formula & space group & theory & remark & net spin moment [μ_B/atom] \\
\hline
AlO(NO3) & Pnma & r²SCAN & - & 0.0 \\
Hf3CrN5 & Cmcm, no. 63 & r²SCAN & - & 0.0 \\
GeIrO4 & P2/c, no. 13 & r²SCAN & - & 0.0 \\
Pt3C & P-3m1, no. 164 & r²SCAN & - & 0.0 \\
BiCa6O8 & Fm-3m, no. 225 & r²SCAN & the magnetic order is undecided & 0.0 \\
Cr2FeTb3Te4 & P4mm, no. 99 & r²SCAN & 4f moments left out; the magnetic order is undecided & 0.2 \\
V2Ta4Sr6BaO21 & C2, no. 5 & r²SCAN & - & 0.0 \\
NbHfBa2Te6 & P21/m, no. 11 & r2SCAN+rVV10 & the magnetic order is undecided & 0.1 \\
V2MgSe3 & P63/mmc, no. 194 & r2SCAN+rVV10 & - & 0.0 \\
ZnGaSnSb3 & R3m & r2SCAN+rVV10 & - & 0.0 \\
ZrScMgN3 & P3m1, no. 156 & r²SCAN & - & 0.0 \\
Fe3La2O7 & P21, no. 4 & r²SCAN & - & 0.0 \\
I-copper tungsten sulfide & I-42m, no. 121 & r²SCAN & - & 0.0 \\
FeCoGe2 & R3m & r²SCAN & the magnetic order is undecided & 1.0 \\
LaInO3 (lanthanum indate) & P63/mmc, no. 194 & HSE06 & - & 0.0 \\
WScP2 & P3, no. 143 & r2SCAN+rVV10 & - & 0.0 \\
MoAu2O4 & P2/c, no. 13 & r²SCAN & - & 0.0 \\
MgSe2 & R-3m, no. 166 & r2SCAN+rVV10 & - & 0.0 \\
V2TaZrSe6 & P-3c1, no. 165 & r2SCAN+rVV10 & - & 0.0 \\
NiTeO4 & Pnc2 & PBE0 & - & 0.0 \\
SrY2ZnO5 & Pnma & r²SCAN & - & 0.0 \\
Sb3Te7 & C2/m, no. 12 & r2SCAN+rVV10 & - & 0.0 \\
ZrN2O5 & P2, no. 3 & r2SCAN+rVV10 & - & 0.0 \\
MoN12 & R-3, no. 148 & r²SCAN & - & 0.0 \\
Au4ZrO4 & P1 & r²SCAN & - & 0.0 \\
Hg2Rb3Cl7 & I4/mmm, no. 139 & HSEsol & - & 0.0 \\
Hf2Se5 & P21/m, no. 11 & r2SCAN+rVV10 & - & 0.0 \\
Ta6Co6Si & R-3m & GGA-PBEsol & - & 0.0 \\
ScGeO5B & P-1, no. 2 & r²SCAN & - & 0.0 \\
MnScAlO4 & R3m & r2SCAN+U & - & 0.0 \\
BaSrBe4P4 & Cmmm & r²SCAN & - & 0.0 \\
In3ScFe3MnO12 & Pmma, no. 51 & r2SCAN+U+rVV10 & - & 0.0 \\